First-principles data

Calculations on Sc4HfAl2(0001) in R-3m, No. 166 (slab thickness = 14.5 Å) with DFT-r2SCAN yield a surface energy of 1.29 J/m2.
With DFT-HSE06, we obtain for the (001) surface of Ta11Ru in Immm (6.9 Å film) (remark: doubtful: it includes the strain energy of another functional's geometry) a surface energy of 2.87 J/m2.
With optB88-vdW, we obtain for Pb4SnSe2Te3(010) in Imm2, No. 44 (slab thickness = 12.6 Å) (remark: doubtful: it includes the strain energy of another functional's geometry) a surface energy of 0.28 J/m2.
With PET-OMat-S (machine-learned potential), we obtain for the (110) surface of Ba3Ga4Si2 in C2/m (8.1 Å film) a surface energy of 0.65 J/m2.
With PET-OMat-S (machine-learned potential), we obtain for the (100) surface of Zr2CoNi in P21/m (9.8 Å film) a surface energy of 1.27 J/m2.
With TM, we obtain for Y4AuAl3(110) in P4/mmm, No. 123 (slab thickness = 5.0 Å) (remark: doubtful: it includes the strain energy of another functional's geometry) a surface energy of 1.31 J/m2.
Calculations on zinc diphosphide(100) in Pna21, No. 33 (slab thickness = 18.4 Å) with PBEsol+D3(BJ) yield a surface energy of 0.94 J/m2.
With WC, we obtain for MoCoGa(110) in F-43m, No. 216 (slab thickness = 7.9 Å) (remark: doubtful: it includes the strain energy of another functional's geometry) a surface energy of 2.69 J/m2.
With DFT-PBEsol, we obtain for Cs3GaF6(11-20) in R-3, No. 148 (slab thickness = 6.7 Å) a surface energy of 0.21 J/m2.
With PET-MAD-S 1.6 (machine-learned potential), we obtain for VMo(110) in Pm-3m, No. 221 (slab thickness = 10.7 Å) a surface energy of 2.86 J/m2.
With PET-OMAD-S+D3(BJ) (machine-learned potential), we obtain for ordered Cs0.2K0.8H(110) in C2/m, No. 12 (slab thickness = 11.5 Å) a surface energy of 0.48 J/m2.
Calculations on CoPd2Ni5(001) in Immm, No. 71 (slab thickness = 15.0 Å) with EAM (force field) yield a surface energy of 2.24 J/m2.